Calculated properties

Compound	Symmetry	Case	Theory	Heat of formation [eV/atom]	experimental value
Sr₃GeO₄	Pa-3	-	DFT (r2SCAN)	-2.64	-
GeRuSiO₆	P1	-	DFT (r2SCAN)	-1.95	-
CaAlC2	C2/m	-	r²SCAN+rVV10	-0.23	-
NiAs-type aluminium arsenide	P6₃/mmc	NSP calculation	r²SCAN+rVV10	-0.32	AlAs (zincblende, F-43m): formation enthalpy -116.3 kJ/mol (300 K)
MnAu6Zn	C2/m	-	DFT (r2SCAN)	-0.18	-
ordered Ba₀.₄Ca₀.₆O	R-3m	-	DFT (r2SCAN)	-2.97	-
Fe2CoPt	P4/mmm	-	DFT (r2SCAN)	-0.22	-
double perovskite NiMnIn₂O₆	-	-	r²SCAN+U	-1.75	-
ZrNiAg₂	Cmcm	-	DFT (r2SCAN)	-0.21	-
HfSn₃	Pmma	-	DFT (r2SCAN)	-0.16	-
Ru₃Si	Pnma	-	DFT (r2SCAN)	-0.17	-
CSb₇	C2/m	-	r²SCAN+rVV10	0.12	-
LiNb4O5	Pmmn	no spin	DFT (r2SCAN)	-2.17	-
silicon dioxide	I-4m2	-	PBE0	-2.91	SiO2 (α-quartz, P3121): formation enthalpy -911 kJ/mol (298 K)
SrV₂O₅	Cccm	-	r²SCAN+U	-2.73	-
Ti₂AuZnSb₃	P2₁/m	-	r²SCAN+rVV10	-0.37	-